Crystal & Space group & Case & Theory & Result \\
\hline
Ni3Sn2Bi2 & C2/m & -0.75% biaxial strain in the (001) plane & PET-OMat-S (machine-learned potential) & atomic volume 19.6 Å³/atom \\
WReS₂Se₂ & P6̄m2 & - & PBE+D3(BJ) & D_calc 8.721 g/cm^3; average nearest-neighbor distance 2.462 angstrom; unit-cell parameter a 3.269 angstrom; c-axis lattice parameter 12.19 angstrom; mean bond length between the W site and its 6 nearest neighbours 2.534 angstrom \\
In₃Ga₂AlSb₆ & Cm & - & r²SCAN+D3(BJ) & hole effective mass m_h* harmonically averaged over directions 0.082 m0 \\
γ-titanium aluminide & - & -1.2% biaxial strain in the (100) plane & MACE-MPA-0 (machine-learned potential) & strain energy E_s 3.746 meV/atom; mean in-plane stress (negative in compression) -3.133 GPa \\
zinc-blende ZnS & - & +2% uniaxial strain along [111], other dimensions held & LDA & strain energy E_s 2.793 meV/atom \\
CdHgSSe & Pmm2 & +1.2% biaxial strain in the (001) plane & vdW-DF-cx & atomic volume 26.8 Å³/atom \\
Ti₃Mo₅N₈ & Pmm2 & +3% uniaxial strain along [001] & r²SCAN & unit-cell parameter a 2.842 angstrom; b-axis length 11.11 angstrom; c-axis lattice parameter 5.092 angstrom; D_calc 7.596 g/cm^3; average nearest-neighbor distance 2.151 angstrom; min. Ti–1NN distance 2.150 angstrom \\
Cs₂ZrPCl & P6̄m2 & - & PET-OMat-S (machine-learned potential) & B_0 23 GPa \\
GaBP₂ & P3̄m1 & - & r²SCAN+SOC & calculated VBM–CBM gap 0.00 eV \\
strontium gallate & Cc & - & MACE-MPA-0 (machine-learned potential) & E_form -2.38 eV/atom \\
TaNb2WC2 & P3m1 & -2% biaxial strain in the (0001) plane & GGA-PBE & mean density of states in a window of roughly ±0.4 eV centred on E_F 0.388 states/eV per atom; strain energy E_s 18.37 meV/atom; mean in-plane stress (negative in compression) -10.96 GPa \\
InSc₂Al₃N₆ & Amm2 & - & mBJ & average electron effective mass 0.56 m0 \\